DFT results

Compound	Space group	Theory	Calculated band gap [eV]
Cr₅Bi₆Se₁₆	#2	HSE06	0.0